DFT results

Task: estimate the detailed balance with unit sticking on r2SCAN+rVV10//rev-vdW-DF2 result for BH2N(C(CH3)(NCH3))(CH3) adsorbed on Rh(111) (remark: the same calculation in rev-vdW-DF2 missed its lab check on binding energies; the slab's lower magnetic state isn't used).
Answer: log10 k_des (s⁻¹) at 200 °C -16.8, log10 k_des (s⁻¹) at 300 °C -10.4 and log10 k_des (s⁻¹) at 400 °C -6.0

Q: What does r2SCAN+rVV10 give for the band of the antisymmetric C-H stretch of CH3 bonded to N (the 3rd highest in wavenumber of 3 such; one mode per cell) at the reacting site after the step O-H* + Hf(NEtMe)4 → O-Hf(NEtMe)3* + HNEtMe on α-cristobalite SiO2(101) surface with 4.9 single silanol groups per nm² (computational cell 1.6 nm² in area) (remark: the product may have lower forms)?
A: The average length of the stretching bonds is 1.102 Å and the Cartesian interatomic force constant along the bond is 27.1 eV/Å².

Q: What does DD-PBE0 on HSE06 geometries give for a defect pair of an In-on-Hf substitution and an O vacancy (InHf–VO) in baddeleyite-type HfO2 (charge -2, spin 1/2, on the O site with 3 Hf at a mean 2.08 Å, about C1 symmetry, nucleus: Hf with 7 O at 2.05 to 2.23 Å, 3.42 Å from the atom with the most spin)?
A: The site spin magnetisation (Voronoi-cell integration) is 0.013 electrons.

Q: What does PBEsol on r2SCAN+rVV10 geometries give for V in place of Nb at the 180° domain wall on (11-20) in R3c LiNbO3 (the Y wall, charge 0, defect at (0, 0, 0) of the non-polar parent's rhombohedral cell, one defect per 82 Å² of wall) (remark: not checked against measurements)?
A: The defect-to-DW binding energy (positive means attraction) is -0.015 eV and the unsigned energy difference of the defect between the two domains is 0.001 eV.

Q: What does r2SCAN give for an In atom (bonded to 6 O; 3.93 Å from the defect) at an O vacancy (charge +2; the missing O was bonded to 4 In; nearest metals In at 2.2 Å, In at 2.4 Å, In at 2.4 Å, In at 2.4 Å and Zn at 3.6 Å) in amorphous In-Ga-Zn oxide (In:Ga:Zn = 5:1:3) (remark: not checked against measurements; a learned potential made the glass; without the cell's charged background, about 0.2 eV higher per unit of positive charge; with the core hole its sign may differ)?
A: The In 1s XPS binding energy shift (initial-state approximation) referenced to the mean of all In sites in the defect-free film is -0.49 eV and the In 1s BE shift (initial state only, same atom, defective minus pristine) is 0.11 eV.

Task: estimate the harmonic transition-state theory on RPBE//rev-vdW-DF2 result for CCHCHCHC(ads) → CHCHCHC(ads) + C(ads) on Ru(10-11).
Answer: log10 of the forward rate constant in s⁻¹ at 200 °C -0.3, log10 of the forward rate constant in s⁻¹ at 300 °C 2.1, log10 of the forward rate constant in s⁻¹ at 400 °C 3.8 and log₁₀(k_−1/s⁻¹), reverse step, per site with θ = 1 for each reacting adsorbate, T = 300 °C -1.8

Q: What does optB88-vdW//rev-vdW-DF2 give for the dissociation of adsorbed CH3N(CH2)CH2CH2N(CH3)CH3 into adsorbed CH3N(CH)CH2CH2N(CH3)CH3 and H on the Al/Ni-terminated NiAl(110) surface (remark: not checked against measurements)?
A: The reaction energy relative to isolated adsorbed species, without coadsorbate interactions is 0.22 eV.

Task: estimate the DD-PBE0 result for Cl occupying the oxygen site in amorphous 10:1:1 In-Ga-Zn oxide (fourfold O site in the pristine host, with Zn at 1.97 Å, In at 2.13 and 2.21 Å, and Ga at 2.15 Å) (remark: a learned potential made the glass; not checked against measurements; one site in one model).
Answer: ΔE for filling V_O with ½Cl2 (q = +2 → +1, EF = E_CBM, negative if favorable) -1.68 eV

Q: What does RPBE//rev-vdW-DF2 give for the TiSi2(131) surface step SiBrI2(ad) → SiI2(ad) + Br(ad) (Strukturbericht C54, Si/Ti-terminated, cell edges a < b < c)?
A: The transition-state energy relative to the adsorbed reactant is 0.14 eV.

Task: estimate the PBEsol result for Si migration by the interstitial mechanism in α-Al2O3 (space group R-3c) (path: the lowest for long-range travel within one plane, charge 0) (remark: not checked against measurements).
Answer: diffusion barrier 1.80 eV, migration volume (positive if pressure raises the barrier) -4.6 Å³, strain derivative of the migration barrier for biaxial strain in the (001) plane (tensile positive) -166 meV/%, lowest (signed) strain coefficient of the migration energy among orientations, under uniaxial tension along [100] -144 meV/% and highest change in migration barrier per unit tensile strain over all orientations, uniaxial stress along [100] 36 meV/%

Task: estimate the HSE06 ΔSCF on r2SCAN geometries result for an O atom (neighbours In at 2.13 Å (which has 5 O), In at 2.16 Å (5 O), Ga at 2.20 Å (5 O), In at 2.33 Å (5 O); 2.44 Å from the defect) at an O vacancy (charge +2; the missing O was bonded to 4 In; nearest metals In at 2.1 Å, In at 2.5 Å, In at 2.6 Å, In at 2.7 Å and Zn at 3.6 Å) in amorphous phase of In-Ga-Zn-O with 2:1:1 cation stoichiometry (remark: not checked against measurements; a learned potential made the glass; without the cell's charged background, about 0.2 eV higher per unit of positive charge).
Answer: O 1s core-level shift (CLS) from the mean O binding energy in the pristine film 0.31 eV

Task: estimate the r2SCAN+rVV10//rev-vdW-DF2 result for the surface reaction cyclo[CH2CH2CH2CH2CHCH]* → cyclo[CH2CH2CH2CHCHCH]* + H* over the Si-terminated (110) plane of Mo3Si (remark: not checked against measurements).
Answer: reaction energy relative to isolated adsorbed species, without coadsorbate interactions -0.11 eV

Task: estimate the PBE0-D3(BJ)/SMD//B3LYP-D4 with no outer waters result for the aqueous conversion of [Ce(NH2OH)(H2O)7]³⁺ (dodecahedral, doublet, ligand bound by 1 O on N, protonated at amine N) to [Ce(NH2OH)(H2O)6]³⁺ (capped trigonal prismatic, doublet, ligand bound by 1 O on N, protonated at amine N) (balanced by liquid water; ligand, in any protonation state: hydroxylamine) (remark: not checked against measurements).
Answer: ΔG° at 25 °C -0.3 kJ mol⁻¹

Q: What does r2SCAN+rVV10 give for ClF3 on clean amorphous InGaZnO4 (coverage 0.86 per nm², reacted: split into F2Cl (on In and O) and F (on Zn), 1 Cl-F bond opened) (remark: not checked against measurements; one small patch, and a learned potential made the glass; other products may be lower)?
A: The adsorption energy of the reacted state relative to the gas-phase molecule (negative if exothermic) is -2.86 eV.

Task: estimate the HSE06 (partly with r2SCAN force constants) + T-matrix and Boltzmann transport result for interstitial P in wurtzite AlN (space group P63mc) (charge -1, no free-carrier scattering, averaged over directions) (remark: the same calculation in r2SCAN missed its lab check on dopants that give free carriers; the defect's scattering is probably a little low; rough, as it's largely extrapolated to long waves).
Answer: phononic thermal conductivity at 300 K with 1 × 10²¹ defects per cubic centimetre 25.7 W/(m·K)

Task: estimate the transition-state theory on r2SCAN+rVV10 result for tetrakis(tert-butoxo)hafnium adsorbed on a full inhibitor layer of 3-hexyne (bound by hexyne → C6H9* + ½ H2; 3.4 per nm²) on clean (110) facet of W (1.48 nm² of surface per supercell) (remark: not checked against measurements; with estimated vibrations).
Answer: log10 k_des (k_des in s⁻¹) for desorption of the intact molecule at 150 °C 11.9